At the GGA-PBE level, the InGaAlAs₃(010) surface (space group Imm2) (d_slab = 8.2 Å) (remark: doubtful: it includes the strain energy of another functional's geometry) shows a γ_surf of 0.55 J/m². Experiment gives Ni (Fm-3m) a mean surface energy of 1.81 J/m² (at the melting point). According to PET-OMat-S (machine-learned potential), the hexagonal close-packed nickel(0001) surface (d_slab = 14.1 Å) has a γ_surf of 1.95 J/m². According to GGA-PBEsol, the Ga₂NP(100) surface (space group Pmn2₁) (d_slab = 7.0 Å) has a γ_surf of 0.58 J/m². At the GGA-PBEsol level, the (110) face of tantalum diarsenide (TaAs₂) (space group C2/m) (d_slab = 6.2 Å) shows a γ_surf of 1.55 J/m². According to r²SCAN, the PtAg₃Cu₄(112̄0) surface (space group R3m) (d_slab = 4.1 Å) (remark: doubtful: it includes the strain energy of another functional's geometry) has a γ_surf of 1.44 J/m². According to GGA-PBE, the HfMoN₂(112̄0) surface (space group P6̄m2) (d_slab = 5.5 Å) has a γ_surf of 0.96 J/m². At the r²SCAN level, the CuBiOTe(100) surface (space group P4/nmm) (d_slab = 8.1 Å) (remark: doubtful: it includes the strain energy of another functional's geometry) shows a γ_surf of 0.33 J/m². According to GGA-PBEsol, the (001) surface of alpha-MgH2 (space group P42/mnm) (13.5 Å film) has a γ_surf of 0.79 J/m². At the PET-MAD-S 1.6 (machine-learned potential) level, the AlInO₃(112̄0) surface (space group R3c) (d_slab = 5.2 Å) shows a γ_surf of 1.40 J/m². At the GGA-PBE level, the IrPdGe(100) surface (space group P4/nmm) (d_slab = 7.8 Å) shows a γ_surf of 1.36 J/m². According to GGA-PBEsol, the ordered W₀.₅Mo₀.₅O₂(100) surface (space group Cmmm) (d_slab = 7.0 Å) has a γ_surf of 1.55 J/m². According to WC, the Pt2Mo-type VNi₂(001) surface (d_slab = 7.5 Å) (remark: doubtful: it includes the strain energy of another functional's geometry) has a γ_surf of 3.05 J/m². At the PW91 level, the silver perrhenate scheelite(001) surface (d_slab = 5.8 Å) (remark: doubtful: it includes the strain energy of another functional's geometry) shows a γ_surf of 0.19 J/m². According to MACE-MPA-0 (machine-learned potential), the MoAlB MAB phase(001) surface (space group Cmcm) (d_slab = 6.2 Å) has a γ_surf of 2.56 J/m². At the SCAN level, the Cd₂HgSeTe₂(112̄0) surface (space group P3m1) (d_slab = 4.5 Å) (remark: doubtful: it includes the strain energy of another functional's geometry) shows a γ_surf of 0.18 J/m². According to GGA-PBE, the InGaNSb(112̄0) surface (space group P3m1) (d_slab = 3.9 Å) has a γ_surf of 0.19 J/m².